At the r2SCAN level, SnBeLi2S4 (I-4) shows a static k value of 7.